Crystal & Symmetry & Method & Crystal density [g/cm3] & Formation energy with respect to competing phases [meV per atom] & E$_{coh}$ [eV atom⁻¹] \\
\hline
TlLaTeSe & P3m1 & DFT (r2SCAN) & 6.36 & 50 & 4.17 \\